{"formula": "Al3P2As", "sg": "P3m1", "case": "uniaxial [0001] strain of +0.5%", "xc": "PBE", "remark": "without LO-TO splitting", "highest zone-center phonon [cm⁻¹]": 452}